Relaxed structures from a DFT study of interstitial O at the coincidence interface of tetragonal MoSi2(110) with O-terminated α-quartz SiO2(0001)

They can include metastable forms and reference structures, such as a clean host or a free molecule. Learned potentials proposed many of the starting structures, and made any amorphous part.

A periodic cell (Mo47O85Si129), relaxed in r2SCAN with the first 48 atoms held:
261
Lattice="13.5521 0 0 6.7438 11.755 0 -0.2335 0.089 22.9267" pbc="T T T"
Si 16.516 5.208 0.252
Si 14.206 8.975 0.281
Si 16.353 10.419 0.336
Si 7.395 2.476 0.444
Si 11.933 5.32 0.374
Si 7.378 5.059 0.493
Si 9.69 6.48 0.521
Si 7.354 10.395 0.459
Si 11.919 10.469 0.474
Mo 9.691 11.632 0.635
Si 2.939 2.711 0.666
Mo 9.672 3.852 0.741
Mo 14.16 3.919 0.703
Mo 7.372 7.801 0.739
Mo 16.52 7.82 0.676
Mo 18.681 11.581 0.721
Si 5.207 1.284 0.845
Mo 5.17 3.839 0.82
Si 14.221 6.475 0.783
Mo 11.906 7.844 0.814
Mo 14.148 11.671 0.774
Si 9.551 1.259 0.918
Si 5.196 6.381 0.853
Si 9.777 9.135 0.862
Si 18.684 9.075 0.961
Si 13.561 1.619 1.105
Si 11.735 5.017 20.385
Si 16.52 6.663 20.63
Si 7.005 3.799 20.745
Si 12.997 10.16 20.708
Si 10.858 0.272 20.845
Si 2.146 1.629 20.866
O 11.549 3.495 20.899
Si 7.978 8.313 20.953
O 2.802 5.294 21.49
O 13.618 8.91 21.526
O 2.365 0.235 21.636
O 16.378 7.924 21.607
O 7.434 2.557 21.688
O 6.739 5.064 21.739
O 11.591 6.006 21.662
O 17.234 10.795 21.851
O 12.468 11.173 21.883
O 11.331 1.356 22
O 8.478 7.139 22.009
O 7.2 9.367 21.969
O 1.94 2.75 22.056
Si 11.523 3.014 22.494
Si 4.03 0.565 2.945
Mo 1.8 1.888 2.883
Si 8.576 3.208 2.913
Si 13.049 3.309 2.929
Si 6.304 4.484 2.93
Si 10.806 4.505 2.858
Si 15.311 4.531 2.898
Mo 8.556 5.83 2.938
Si 10.82 7.132 2.942
Si 15.355 7.149 2.922
Si 8.515 8.414 2.936
Si 13.06 8.456 2.916
Si 8.551 11.039 2.894
Si 13.071 11.023 2.904
Si 17.55 11.037 2.889
Si 8.535 0.556 3.006
Mo 6.291 1.894 3.011
Mo 10.836 1.875 2.985
Si 4.049 3.232 2.966
Mo 4.037 5.833 3.01
Mo 13.073 5.844 2.96
Si 6.312 7.118 2.978
Si 17.537 8.423 3.021
Mo 6.297 9.729 3.015
Mo 10.787 9.747 3.018
Mo 15.327 9.731 3.004
Si 13.074 0.475 3.069
Si 0.671 1.26 5.218
Si 5.186 1.25 5.191
Si 9.717 1.262 5.207
Si 2.894 2.551 5.195
Si 7.437 2.556 5.231
Si 11.942 2.562 5.219
Mo 14.203 3.849 5.193
Mo 5.166 3.865 5.228
Mo 9.693 3.862 5.205
Si 7.444 5.169 5.196
Si 11.942 5.172 5.216
Si 16.452 5.173 5.23
Si 5.149 6.467 5.213
Si 9.666 6.455 5.185
Si 14.18 6.47 5.185
Mo 7.421 7.77 5.235
Mo 11.935 7.772 5.218
Mo 16.452 7.772 5.244
Si 5.167 9.087 5.242
Si 9.676 9.087 5.202
Si 14.201 9.094 5.196
Si 7.409 10.37 5.25
Si 11.929 10.387 5.225
Si 16.436 10.379 5.207
Mo 9.648 11.716 5.203
Mo 14.182 11.699 5.23
Mo 18.703 11.696 5.238
Si 4.035 0.587 7.436
Si 15.322 7.14 7.45
Mo 10.784 9.739 7.44
Si 8.569 0.614 7.465
Si 13.053 0.609 7.477
Mo 1.771 1.906 7.46
Mo 6.297 1.911 7.457
Mo 10.81 1.931 7.464
Si 4.052 3.217 7.47
Si 8.576 3.22 7.517
Si 13.064 3.203 7.54
Si 6.292 4.509 7.488
Si 10.82 4.489 7.543
Si 15.32 4.499 7.527
Mo 4.021 5.829 7.472
Mo 8.561 5.801 7.485
Mo 13.083 5.803 7.478
Si 6.294 7.126 7.499
Si 10.814 7.122 7.458
Si 8.548 8.415 7.495
Si 13.051 8.432 7.492
Si 17.614 8.465 7.548
Mo 6.278 9.717 7.49
Mo 15.322 9.742 7.466
Si 8.517 11.029 7.49
Si 13.06 11.058 7.494
Si 17.579 11.052 7.505
Mo 5.149 3.868 9.628
Mo 9.584 11.668 9.648
Si 5.167 1.27 9.701
Si 9.765 1.283 9.726
Si 14.131 1.266 9.688
Si 2.93 2.446 9.666
Si 7.469 5.105 9.725
Si 5.132 6.476 9.736
Si 9.743 6.464 9.692
Si 14.166 6.473 9.735
Mo 7.448 7.728 9.73
Mo 11.977 7.801 9.662
Mo 16.447 7.847 9.704
Si 9.742 9.063 9.75
Si 14.193 9.16 9.729
Si 11.851 10.387 9.698
Mo 14.119 11.725 9.656
Mo 18.689 11.689 9.656
Si 7.373 2.53 9.753
Mo 14.301 3.816 9.799
Mo 9.733 3.858 9.804
Si 12.049 5.122 9.783
Si 2.95 5.246 9.751
Si 7.366 10.341 9.772
Si 16.39 10.482 9.752
Mo 5.134 9.131 10.226
Mo 11.943 2.523 10.808
O 10.042 3.687 11.929
Si 15.598 3.995 11.914
Si 7.622 6.749 11.94
Si 16.622 8.738 11.947
Si 8.925 11.426 11.937
Si 13.203 11.64 12.043
Si 12.471 8.424 12.101
O 3.448 3.204 12.404
O 12.739 10.07 12.423
O 5.246 1.003 12.515
O 18.249 8.811 12.486
O 12.447 2.045 12.613
O 0.803 0.137 12.673
O 8.706 5.833 12.715
O 13.645 7.456 12.818
O 15.252 5.183 12.981
O 6.334 6.734 12.968
O 15.816 9.619 13.021
O 9.598 10.403 12.97
O 7.674 0.174 13.128
O 11.161 8.184 13.081
Si 9.395 4.428 13.217
Si 4.47 2.216 13.293
Si 13.34 1.064 13.547
Si 5.485 7.934 13.646
Si 14.272 6.279 13.736
Si 10.365 9.323 13.89
O 5.566 3.184 13.994
O 8.208 3.586 13.988
Si 15.199 10.796 13.97
O 3.44 1.516 14.331
O 10.527 4.814 14.31
O 12.337 0.125 14.409
O 6.528 8.908 14.398
O 14.333 1.891 14.545
O 13.116 5.417 14.463
O 4.338 7.314 14.579
O 9.195 8.53 14.664
O 16.442 11.479 14.721
O 15.246 7.009 14.807
Si 6.886 3.439 14.924
O 11.345 10.165 14.852
O 14.141 10.119 14.981
Si 2.2 1.807 15.337
Si 11.749 5.167 15.296
Si 7.784 8.67 15.412
Si 17.843 11.782 15.451
Si 16.645 7.099 15.599
Si 12.705 10.199 15.723
O 6.662 4.791 15.808
O 7.002 2.194 15.961
O 2.432 3.243 16.019
O 11.426 6.521 16.14
O 7.53 7.275 16.143
O 10.94 1.446 16.199
O 11.967 3.914 16.314
O 2.218 0.598 16.405
O 3.35 5.719 16.393
O 7.857 9.919 16.411
O 18.129 10.569 16.495
O 12.641 11.583 16.538
O 16.584 8.38 16.58
O 12.656 8.898 16.652
Si 7.21 5.885 16.87
Si 6.567 1.164 17.133
Si 2.705 4.411 17.095
Si 11.374 2.664 17.16
Si 11.969 7.572 17.244
Si 8.464 11.108 17.304
O 8.588 5.339 17.522
Si 17.373 9.496 17.453
O 14.836 4.815 17.75
O 7.937 0.746 17.905
O 10.051 3.158 17.961
O 6.083 6.244 17.979
O 5.433 1.8 18.102
O 13.175 6.901 18.062
O 10.703 8.065 18.142
O 12.512 2.089 18.171
O 3.759 3.869 18.184
O 9.698 10.548 18.197
O 7.237 11.62 18.206
O 4.949 8.712 18.327
O 16.276 10.32 18.328
Si 9.353 4.456 18.635
Si 14.175 5.875 18.781
Si 5.568 7.374 19.03
Si 15.347 11.49 18.974
Si 13.244 0.958 19.067
Si 4.546 2.766 19.057
Si 10.347 9.344 19.075
O 10.56 5.326 19.304
O 15.376 6.688 19.477
O 8.229 4.038 19.716
O 13.24 5.069 19.814
O 11.718 9.804 19.785
O 14.139 10.837 19.807
O 12.142 0.087 19.895
O 3.438 1.954 19.928
O 4.432 6.688 19.929
O 6.874 7.795 19.909
O 9.563 0.62 19.955
O 0.764 1.683 20.03
O 5.598 3.52 20.015
O 9.25 8.913 20.193

A periodic cell (Mo47O85Si129), relaxed in r2SCAN with the first 48 atoms held:
261
Lattice="13.5521 0 0 6.7438 11.755 0 -0.2335 0.089 22.9267" pbc="T T T"
Si 16.516 5.208 0.252
Si 14.206 8.975 0.281
Si 16.353 10.419 0.336
Si 7.395 2.476 0.444
Si 11.933 5.32 0.374
Si 7.378 5.059 0.493
Si 9.69 6.48 0.521
Si 7.354 10.395 0.459
Si 11.919 10.469 0.474
Mo 9.691 11.632 0.635
Si 2.939 2.711 0.666
Mo 9.672 3.852 0.741
Mo 14.16 3.919 0.703
Mo 7.372 7.801 0.739
Mo 16.52 7.82 0.676
Mo 18.681 11.581 0.721
Si 5.207 1.284 0.845
Mo 5.17 3.839 0.82
Si 14.221 6.475 0.783
Mo 11.906 7.844 0.814
Mo 14.148 11.671 0.774
Si 9.551 1.259 0.918
Si 5.196 6.381 0.853
Si 9.777 9.135 0.862
Si 18.684 9.075 0.961
Si 13.561 1.619 1.105
Si 11.735 5.017 20.385
Si 16.52 6.663 20.63
Si 7.005 3.799 20.745
Si 12.997 10.16 20.708
Si 10.858 0.272 20.845
Si 2.146 1.629 20.866
O 11.549 3.495 20.899
Si 7.978 8.313 20.953
O 2.802 5.294 21.49
O 13.618 8.91 21.526
O 2.365 0.235 21.636
O 16.378 7.924 21.607
O 7.434 2.557 21.688
O 6.739 5.064 21.739
O 11.591 6.006 21.662
O 17.234 10.795 21.851
O 12.468 11.173 21.883
O 11.331 1.356 22
O 8.478 7.139 22.009
O 7.2 9.367 21.969
O 1.94 2.75 22.056
Si 11.523 3.014 22.494
Si 4.033 0.564 2.946
Mo 1.803 1.885 2.881
Si 8.577 3.205 2.91
Si 13.051 3.308 2.926
Si 6.306 4.482 2.928
Si 10.809 4.503 2.856
Si 15.315 4.529 2.895
Mo 8.558 5.83 2.933
Si 10.822 7.132 2.941
Si 15.357 7.149 2.921
Si 8.519 8.414 2.94
Si 13.063 8.455 2.917
Si 8.555 11.037 2.894
Si 13.072 11.02 2.906
Si 17.552 11.034 2.889
Si 8.536 0.553 3.007
Mo 6.294 1.89 3.009
Mo 10.839 1.872 2.98
Si 4.051 3.23 2.965
Mo 4.039 5.832 3.007
Mo 13.075 5.842 2.956
Si 6.314 7.118 2.976
Si 17.539 8.422 3.02
Mo 6.3 9.728 3.013
Mo 10.789 9.745 3.021
Mo 15.329 9.731 3.002
Si 13.078 0.473 3.067
Si 5.19 1.245 5.197
Si 0.676 1.256 5.216
Si 9.721 1.258 5.203
Si 2.898 2.548 5.191
Si 7.44 2.55 5.224
Si 11.947 2.559 5.213
Mo 14.207 3.846 5.186
Mo 5.169 3.861 5.217
Mo 9.697 3.859 5.198
Si 2.904 5.17 5.224
Si 7.447 5.166 5.192
Si 11.945 5.17 5.209
Si 5.154 6.464 5.208
Si 9.668 6.453 5.177
Si 14.184 6.467 5.182
Mo 7.424 7.769 5.23
Mo 11.941 7.767 5.211
Mo 16.454 7.771 5.238
Si 5.17 9.085 5.241
Si 9.686 9.087 5.226
Si 14.204 9.092 5.201
Si 7.415 10.367 5.248
Si 11.935 10.384 5.229
Si 16.439 10.377 5.207
Mo 9.652 11.714 5.204
Mo 14.184 11.693 5.232
Mo 18.708 11.693 5.234
Si 4.04 0.555 7.444
Mo 6.302 1.909 7.45
Si 10.814 7.118 7.446
Si 15.325 7.139 7.443
Mo 10.786 9.72 7.441
Si 8.577 0.614 7.457
Si 13.062 0.607 7.473
Mo 1.776 1.903 7.455
Mo 10.818 1.929 7.451
Si 4.058 3.208 7.459
Si 8.58 3.213 7.51
Si 13.068 3.198 7.527
Si 6.297 4.503 7.479
Si 10.819 4.487 7.53
Si 15.326 4.498 7.513
Mo 4.027 5.823 7.459
Mo 8.557 5.792 7.474
Mo 13.084 5.802 7.472
Si 6.294 7.119 7.493
Si 8.554 8.408 7.491
Si 13.051 8.443 7.49
Si 17.619 8.459 7.545
Mo 6.28 9.711 7.492
Mo 15.332 9.734 7.466
Si 8.527 11.023 7.494
Si 13.057 11.045 7.54
Si 17.586 11.05 7.505
Si 5.162 1.198 9.638
Mo 5.144 3.855 9.616
Mo 14.185 11.765 9.638
Si 0.602 1.261 9.682
Si 9.783 1.277 9.724
Si 2.947 2.443 9.652
Si 7.375 2.547 9.733
Si 7.462 5.096 9.719
Si 2.954 5.239 9.722
Si 5.131 6.46 9.734
Si 9.725 6.451 9.679
Si 14.19 6.479 9.701
Mo 7.446 7.721 9.72
Mo 11.961 7.735 9.661
Mo 16.45 7.836 9.697
Si 9.762 9.066 9.725
Si 14.178 9.19 9.727
Mo 9.588 11.665 9.66
Mo 18.708 11.691 9.653
Mo 14.31 3.823 9.786
Mo 9.733 3.863 9.797
Si 12.047 5.074 9.751
Si 7.382 10.33 9.775
Si 16.408 10.473 9.751
Mo 5.147 9.122 10.197
Si 11.886 10.326 10.278
Mo 11.945 2.494 10.794
O 10.013 3.7 11.929
Si 15.575 3.959 11.88
Si 7.608 6.734 11.921
Si 16.635 8.714 11.931
O 12.227 10.577 11.94
Si 8.903 11.376 11.929
Si 6.442 0.19 11.96
Si 12.267 7.633 11.999
O 3.491 3.301 12.327
O 5.376 1.38 12.457
O 18.246 8.807 12.506
O 12.464 2.032 12.601
O 0.803 0.099 12.702
O 8.72 5.87 12.73
O 13.568 7.05 12.788
O 6.302 6.688 12.932
O 9.504 10.238 12.899
O 15.766 9.588 12.968
O 15.258 4.972 13.112
O 7.551 0.109 13.168
Si 9.384 4.445 13.218
O 11.263 8.127 13.165
Si 4.471 2.404 13.306
Si 13.335 1.045 13.55
Si 5.515 7.918 13.635
Si 14.303 6.064 13.844
Si 10.414 9.32 13.852
Si 15.161 10.748 13.938
O 8.184 3.62 13.993
O 5.49 3.371 14.11
O 3.438 1.599 14.271
O 10.552 4.815 14.289
O 6.637 8.853 14.327
O 12.302 0.134 14.41
O 14.326 1.865 14.556
O 4.388 7.346 14.627
O 13.168 5.284 14.665
O 11.418 10.274 14.671
O 16.407 11.455 14.665
O 15.284 6.963 14.761
O 9.328 8.542 14.763
Si 6.873 3.518 14.959
O 14.142 10.019 14.954
Si 2.21 1.822 15.318
Si 11.719 5.099 15.365
Si 7.857 8.691 15.4
Si 17.797 11.746 15.431
Si 16.666 7.082 15.597
Si 12.696 10.207 15.658
O 6.709 4.873 15.83
O 6.984 2.247 15.971
O 2.41 3.253 16.016
O 10.859 1.368 16.247
O 11.39 6.457 16.192
O 7.59 7.345 16.213
O 7.85 9.993 16.333
O 2.284 0.615 16.39
O 11.873 3.832 16.356
O 3.374 5.7 16.382
O 18.091 10.504 16.436
O 12.682 11.589 16.476
O 16.535 8.343 16.596
O 12.498 8.905 16.564
Si 7.253 5.943 16.906
Si 6.562 1.176 17.114
Si 2.705 4.411 17.095
Si 11.301 2.585 17.206
Si 11.936 7.561 17.241
Si 8.485 11.129 17.275
Si 17.34 9.472 17.441
O 8.619 5.359 17.542
O 14.838 4.844 17.737
O 7.923 0.757 17.902
O 9.994 3.107 18.009
O 6.098 6.267 17.993
O 13.212 6.964 18.019
O 5.408 1.774 18.085
O 12.466 2.042 18.195
O 3.75 3.859 18.185
O 10.7 8.031 18.186
O 9.702 10.519 18.162
O 7.262 11.637 18.188
O 4.921 8.711 18.326
O 16.256 10.326 18.3
Si 9.352 4.449 18.651
Si 14.174 5.91 18.762
Si 4.545 2.754 19.05
Si 5.561 7.387 19.038
Si 15.34 11.496 18.965
Si 13.246 0.935 19.078
Si 10.346 9.338 19.077
O 10.569 5.312 19.297
O 15.378 6.702 19.476
O 8.225 4.059 19.73
O 13.225 5.104 19.781
O 11.719 9.813 19.778
O 14.139 10.84 19.806
O 9.575 0.616 19.938
O 3.438 1.949 19.927
O 4.433 6.684 19.931
O 6.867 7.816 19.91
O 18.9 11.81 19.913
O 0.762 1.681 20.03
O 5.609 3.506 19.996
O 9.246 8.927 20.198

A periodic cell (Mo47O85Si129), relaxed in r2SCAN with the first 48 atoms held:
261
Lattice="13.5521 0 0 6.7438 11.755 0 -0.2335 0.089 22.9267" pbc="T T T"
Si 16.516 5.208 0.252
Si 14.206 8.975 0.281
Si 16.353 10.419 0.336
Si 7.395 2.476 0.444
Si 11.933 5.32 0.374
Si 7.378 5.059 0.493
Si 9.69 6.48 0.521
Si 7.354 10.395 0.459
Si 11.919 10.469 0.474
Mo 9.691 11.632 0.635
Si 2.939 2.711 0.666
Mo 9.672 3.852 0.741
Mo 14.16 3.919 0.703
Mo 7.372 7.801 0.739
Mo 16.52 7.82 0.676
Mo 18.681 11.581 0.721
Si 5.207 1.284 0.845
Mo 5.17 3.839 0.82
Si 14.221 6.475 0.783
Mo 11.906 7.844 0.814
Mo 14.148 11.671 0.774
Si 9.551 1.259 0.918
Si 5.196 6.381 0.853
Si 9.777 9.135 0.862
Si 18.684 9.075 0.961
Si 13.561 1.619 1.105
Si 11.735 5.017 20.385
Si 16.52 6.663 20.63
Si 7.005 3.799 20.745
Si 12.997 10.16 20.708
Si 10.858 0.272 20.845
Si 2.146 1.629 20.866
O 11.549 3.495 20.899
Si 7.978 8.313 20.953
O 2.802 5.294 21.49
O 13.618 8.91 21.526
O 2.365 0.235 21.636
O 16.378 7.924 21.607
O 7.434 2.557 21.688
O 6.739 5.064 21.739
O 11.591 6.006 21.662
O 17.234 10.795 21.851
O 12.468 11.173 21.883
O 11.331 1.356 22
O 8.478 7.139 22.009
O 7.2 9.367 21.969
O 1.94 2.75 22.056
Si 11.523 3.014 22.494
Si 4.034 0.561 2.946
Mo 1.804 1.882 2.884
Si 8.578 3.201 2.914
Si 13.053 3.304 2.928
Si 6.306 4.478 2.931
Si 10.81 4.498 2.854
Si 15.315 4.525 2.898
Mo 8.558 5.824 2.935
Si 10.823 7.128 2.938
Si 15.359 7.144 2.921
Si 8.517 8.408 2.935
Si 13.064 8.45 2.913
Si 8.554 11.034 2.89
Si 13.074 11.017 2.903
Si 17.553 11.031 2.889
Si 8.539 0.55 3.008
Mo 6.295 1.888 3.015
Mo 10.838 1.868 2.985
Si 4.052 3.226 2.967
Mo 4.042 5.824 3.012
Mo 13.078 5.838 2.957
Si 6.314 7.112 2.976
Si 17.54 8.418 3.02
Mo 6.299 9.724 3.013
Mo 10.79 9.743 3.017
Mo 15.329 9.728 3.007
Si 13.077 0.47 3.067
Si 5.197 1.244 5.2
Si 9.721 1.249 5.213
Si 0.678 1.251 5.216
Si 2.902 2.543 5.196
Si 7.437 2.542 5.237
Si 11.947 2.551 5.217
Mo 5.173 3.85 5.233
Mo 14.21 3.838 5.192
Mo 9.699 3.85 5.205
Si 2.909 5.162 5.233
Si 7.446 5.158 5.196
Si 11.949 5.162 5.205
Si 9.669 6.444 5.169
Si 5.154 6.457 5.216
Si 14.187 6.459 5.179
Mo 7.425 7.762 5.231
Mo 11.939 7.762 5.21
Mo 16.458 7.76 5.239
Si 5.17 9.077 5.239
Si 9.682 9.076 5.199
Si 14.206 9.082 5.191
Si 7.413 10.36 5.243
Si 11.935 10.376 5.222
Si 16.441 10.367 5.212
Mo 9.654 11.705 5.205
Mo 14.183 11.694 5.24
Mo 18.708 11.687 5.236
Si 4.035 0.562 7.414
Si 10.817 7.103 7.438
Si 15.336 7.126 7.446
Mo 10.797 9.712 7.447
Si 8.566 0.593 7.492
Si 13.058 0.597 7.471
Mo 1.782 1.894 7.461
Mo 6.312 1.904 7.502
Mo 10.82 1.918 7.466
Si 4.067 3.208 7.497
Si 8.596 3.213 7.499
Si 13.074 3.189 7.531
Si 6.291 4.494 7.501
Si 10.831 4.48 7.521
Si 15.332 4.486 7.518
Mo 4.029 5.815 7.475
Mo 8.566 5.79 7.465
Mo 13.092 5.793 7.471
Si 6.295 7.114 7.5
Si 8.553 8.4 7.482
Si 13.069 8.423 7.476
Mo 6.282 9.704 7.488
Mo 15.33 9.715 7.456
Si 8.518 11.011 7.479
Si 13.063 11.027 7.495
Si 17.585 11.039 7.496
Si 17.62 8.45 7.55
Si 5.106 1.133 9.619
Mo 9.579 11.638 9.636
Mo 14.131 11.694 9.64
Si 14.136 1.248 9.67
Si 9.774 1.269 9.741
Si 2.951 2.408 9.679
Mo 5.169 3.852 9.668
Si 7.467 5.138 9.67
Si 12.075 5.073 9.745
Si 9.729 6.441 9.684
Si 14.208 6.458 9.694
Mo 7.46 7.721 9.72
Mo 11.965 7.726 9.651
Mo 16.452 7.828 9.702
Si 9.734 9.03 9.725
Si 16.404 10.468 9.715
Mo 18.692 11.684 9.651
Si 7.562 2.544 9.838
Mo 14.328 3.797 9.792
Mo 9.757 3.868 9.78
Si 2.981 5.216 9.761
Si 5.156 6.454 9.759
Si 14.194 9.153 9.775
Si 7.361 10.32 9.773
Si 11.866 10.332 9.754
Mo 5.128 9.127 10.207
Mo 11.959 2.516 10.79
O 6.963 2.682 11.436
Si 6.749 1.04 11.85
O 10.046 3.709 11.927
Si 15.618 3.943 11.886
Si 7.611 6.755 11.931
Si 16.623 8.821 11.915
Si 8.896 11.406 11.905
Si 12.288 7.646 11.989
O 3.47 3.21 12.388
O 18.227 8.851 12.521
O 5.271 1.157 12.618
O 12.467 2.041 12.597
O 0.812 0.115 12.71
O 8.711 5.858 12.715
O 13.566 7.017 12.774
O 15.779 9.834 12.845
O 9.557 10.282 12.848
O 7.812 0.542 13.017
O 6.316 6.743 12.952
O 15.303 4.981 13.1
Si 9.402 4.447 13.214
O 11.372 8.282 13.164
Si 4.451 2.335 13.377
Si 13.325 1.05 13.552
Si 5.492 7.955 13.645
Si 14.324 6.05 13.83
Si 15.158 11.01 13.789
Si 10.371 9.343 13.857
O 8.231 3.638 14.046
O 5.523 3.31 14.103
O 10.58 4.851 14.27
O 12.275 0.132 14.385
O 3.418 1.584 14.373
O 6.583 8.898 14.375
O 14.296 1.862 14.583
O 13.205 5.244 14.648
O 4.369 7.354 14.621
O 9.255 8.483 14.634
O 13.963 10.298 14.612
O 16.366 11.51 14.723
O 15.273 6.981 14.751
O 11.262 10.318 14.772
Si 6.894 3.515 14.966
Si 11.748 5.119 15.348
Si 2.167 1.85 15.368
Si 7.841 8.69 15.388
Si 17.788 11.773 15.434
Si 16.651 7.104 15.596
Si 12.667 10.284 15.575
O 6.691 4.875 15.828
O 7.006 2.251 15.987
O 2.364 3.305 16.013
O 11.46 6.512 16.133
O 10.894 1.404 16.24
O 7.589 7.351 16.215
O 7.952 9.995 16.308
O 11.87 3.878 16.376
O 3.364 5.733 16.398
O 12.679 8.908 16.407
O 18.086 10.529 16.437
O 2.232 0.685 16.481
O 12.689 11.594 16.502
O 16.516 8.376 16.581
Si 7.248 5.943 16.902
Si 6.565 1.19 17.129
Si 2.688 4.443 17.102
Si 11.316 2.614 17.212
Si 12.016 7.638 17.156
Si 8.474 11.146 17.301
Si 17.335 9.489 17.434
O 8.617 5.359 17.534
O 14.822 4.883 17.736
O 7.922 0.773 17.921
O 10.004 3.116 18.02
O 6.101 6.271 17.994
O 13.225 7.028 18.025
O 10.756 8.157 18.046
O 5.402 1.793 18.083
O 12.48 2.059 18.198
O 3.731 3.868 18.184
O 9.684 10.583 18.223
O 7.2 11.587 18.178
O 4.914 8.711 18.309
O 16.258 10.339 18.305
Si 9.351 4.457 18.652
Si 14.165 5.949 18.761
Si 5.556 7.393 19.034
Si 15.338 11.504 18.974
Si 13.239 0.927 19.069
Si 4.537 2.769 19.05
Si 10.352 9.36 19.058
O 10.561 5.327 19.305
O 15.374 6.72 19.484
O 8.222 4.062 19.727
O 13.214 5.128 19.766
O 11.715 9.809 19.788
O 14.136 10.839 19.805
O 9.569 0.622 19.95
O 3.44 1.959 19.934
O 4.428 6.685 19.923
O 6.852 7.828 19.917
O 18.892 11.813 19.91
O 0.774 1.659 20.009
O 5.606 3.518 19.993
O 9.256 8.867 20.155
